Cd5HgTe6 (R3), neutral Te vacancy (site 3 of 4), 24-atom cell, from the pure elements
functional: LDA
remark: doubtful: it includes the strain energy of another functional's geometry
E_f: 2.55 eV

Zr4P3S (R-3m, No. 166), neutral phosphorus antisite on the sulfur site (P(S)), 32-atom supercell, elemental reference states
functional: r²SCAN+SOC
remark: doubtful: it includes the strain energy of another functional's geometry
E_f: 0.25 eV

Zr-Co-Ag compound Zr4CoAg (P4/mmm, No. 123), neutral silver-site vacancy (V(Ag)), 24-atom supercell, elemental reference states
functional: GGA-PBEsol
E_f: 1.60 eV

tantalum niobium boride (Ta2NbB6) (P-31m, No. 162), neutral tantalum-site vacancy (V(Ta)), 27-atom supercell, elemental reference states
functional: LDA
remark: doubtful: it includes the strain energy of another functional's geometry
E_f: 1.80 eV

palladium silver telluride (Pd5Ag2Te) (I4mm, No. 107), neutral silver-site vacancy (V(Ag)), 32-atom supercell, elemental reference states
functional: r²SCAN+D3(BJ)
E_f: 1.07 eV

Sr3MgAl8 (R3m), neutral Sr-on-Mg antisite, 48-atom cell, from the pure elements
functional: TM
remark: doubtful: it includes the strain energy of another functional's geometry
E_f: -1.16 eV

indium aluminum antimonide (In2Al5Sb7) (I-4m2, No. 119), neutral aluminum-site vacancy (V(Al)) (site 3 of 3), 28-atom supercell, elemental reference states
functional: MACE-MPA-0 (machine-learned potential)
E_f: 1.70 eV

V-Cr-Mn compound V4CrMn (P4/mmm, No. 123), neutral vanadium-site vacancy (v(V)) (next to 1 Cr, 4 Mn and 9 V), 24-atom supercell, elemental reference states
functional: r²SCAN+rVV10
E_f: 4.12 eV

Mg-Au-Cu compound MgAu3Cu (C2/c, No. 15), neutral gold antisite on the magnesium site (Au(Mg)), 30-atom supercell, elemental reference states
functional: MACE-MPA-0 (machine-learned potential)
E_f: 1.41 eV

cadmium zinc telluride (Cd3Zn4Te7) (R3m, No. 160), neutral tellurium-site vacancy (V(Te)) (site 6 of 7), 42-atom supercell, elemental reference states
functional: HSE
remark: doubtful: it includes the strain energy of another functional's geometry
E_f: 2.65 eV

ordered GeS0.25Se0.75 (Pc, No. 7), neutral selenium antisite on the sulfur site (Se(S)), 32-atom supercell, elemental reference states
functional: HSE
remark: doubtful: it includes the strain energy of another functional's geometry
E_f: 0.07 eV

SnSi3C2Ge2 (P3m1, No. 156), neutral germanium-site vacancy (V(Ge)) (site 2 of 2), 32-atom supercell, elemental reference states
functional: LDA
remark: doubtful: it includes the strain energy of another functional's geometry
E_f: 1.21 eV

Ga7P4Sb3 (Cm), neutral Sb vacancy (site 2 of 3), 42-atom cell, from the pure elements
functional: HSE
remark: doubtful: it includes the strain energy of another functional's geometry
E_f: 2.60 eV

Mg-In compound Mg8In (I4/mmm, No. 139), neutral nitrogen interstitial defect (N(i)), 27-atom supercell, Mg-rich conditions
functional: HSE
remark: doubtful: it includes the strain energy of another functional's geometry
E_f: -1.04 eV

Mg-Ni compound MgNi (P6_3/mmc, No. 194), neutral magnesium antisite on the nickel site (Mg(Ni)), 36-atom supercell, Ni-rich conditions
functional: MACE-MPA-0 (machine-learned potential)
E_f: 1.01 eV

chromium boride (CrB2) (P6_3/mmc, No. 194), neutral interstitial boron (B(i)), 48-atom supercell, Cr-rich conditions
functional: r²SCAN+rVV10
E_f: 2.15 eV

ordered Ba0.5Sr0.5 (P6_3/mmc, No. 194), neutral nitrogen interstitial defect (N(i)), 36-atom supercell, Ba-rich conditions
functional: LDA
remark: doubtful: it includes the strain energy of another functional's geometry
E_f: -2.64 eV

Zr5P2Se4 (C2/m, No. 12), neutral selenium-site vacancy (V(Se)) (3-fold site), 33-atom supercell, elemental reference states
functional: PET-OMAD-S (machine-learned potential)
remark: doubtful: it includes the strain energy of another functional's geometry
E_f: 2.46 eV

Sr-Pd-Bi compound SrPd2Bi2 (P-1, No. 2), neutral palladium-site vacancy (V(Pd)) (9-fold site), 30-atom supercell, elemental reference states
functional: GGA-PBEsol
E_f: 0.85 eV

SnGe6Si (R3), neutral Sn vacancy, 32-atom cell, from the pure elements
functional: vdW-DF-cx
remark: doubtful: it includes the strain energy of another functional's geometry
E_f: 1.35 eV

Cu-Al compound Cu4Al3 (R-3, No. 148), neutral aluminum antisite on the copper site (Al(Cu)) (next to 6 Al and 8 Cu), 28-atom supercell, Cu-rich conditions
functional: TM
remark: doubtful: it includes the strain energy of another functional's geometry
E_f: 1.09 eV

lanthanum rhodium phosphide (LaRh2P2) (P3_221, No. 154), neutral interstitial phosphorus (P(i)), 30-atom supercell, elemental reference states
functional: r²SCAN
E_f: 1.54 eV

MgIr2Sn2 (Pmmn), neutral Mg vacancy, 30-atom cell, from the pure elements
functional: SevenNet-l3i5 (machine-learned potential)
E_f: 2.20 eV

rubidium potassium palladium bromide (RbKPdBr4) (Pmmm, No. 47), neutral potassium-site vacancy (V(K)), 28-atom supercell, elemental reference states
functional: GGA-PBEsol
E_f: 4.24 eV